Calculated properties

## Li2Ba6Pb3P12O40 (P-1)
HSE06 hybrid DFT results
calculated direct band gap: 5.54 eV
calculated E_gap with SO coupling: 5.03 eV
calculated minimum direct band gap with spin-orbit coupling: 5.07 eV

## Na2Cu2TeSe (P-6m2)
r2SCAN meta-GGA results
calculated energy gap: 0.10 eV

## NaSr3Br7 (Cmcm)
r2SCAN+rVV10 results
average volume per atom: 33.9 Å³/atom

## ordered V2In0.5Ga0.5N (P-6m2)
r2SCAN meta-GGA results
V 3d electron count per atom (filled states): 3.7
V 3d-band center vs. EF (occupied states): -2.45 eV
In 5s electron count per atom (filled states): 1.1
In 5s-band center vs. EF (occupied states): -6.14 eV
In 5p electron count per atom (filled states): 2.3
In 5p-band center vs. EF (occupied states): -3.59 eV

## VHf2Ba3O9 (C2/m)
r2SCAN+U results
me* (⊥ bc): 1.2 m0
electron effective mass me* along the b direction: 3.4 m0
electron effective mass along the c axis: 12 m0

## ordered K1.5Na0.5BeF4 (P-3m1)
r2SCAN meta-GGA results
shear elastic modulus: 22.6 GPa
Young's modulus (Y): 56.9 GPa
Poisson's ratio: 0.26
volumetric mass density: 2.68 g/cc
incompressibility K: 39.1 GPa
universal elastic anisotropy index: 0.57

## RbTlS2O8 (R32)
r2SCAN meta-GGA results
calculated direct band gap: 2.74 eV
calculated E_gap with SO coupling: 2.72 eV

## Cs3CoO3 (Cmcm)
r2SCAN+U+rVV10 shifted to the HSE06 gap results
RI (long-wavelength limit): 1.81
high-frequency dielectric constant: 3.27
refractive index n (λ = 589 nm): 1.85
birefringence in the long-wavelength limit: 0.151
optical anisotropy Δn (589 nm): 0.180
Abbe value: 24

## AuAgZr6 (Pm-3)
r2SCAN meta-GGA results
shear elastic modulus: 46.4 GPa
Young's modulus (Y): 123 GPa
Poisson's ratio: 0.32
volumetric mass density: 8.37 g/cc
incompressibility K: 114 GPa
universal elastic anisotropy index: 0.63

## BiSc4Sb2Se (P2/m)
r2SCAN meta-GGA results
volume-normalised absorption cross-section of a small spherical particle in water over 400–700 nm: 13 μm²/μm³
volume-normalised absorption cross-section of a small spherical particle in water over 700–1350 nm: 6.2 μm²/μm³

## NH4CsCl2 (I41/amd)
r2SCAN meta-GGA results
average Bader charge of Cs: 0.86 e
average Bader charge of N: -1.13 e
average Bader charge of H: 0.49 e
average Bader charge of Cl: -0.84 e

## ordered Sc2Sn0.5Si0.5C (P-6m2)
r2SCAN meta-GGA results
compression modulus: 105 GPa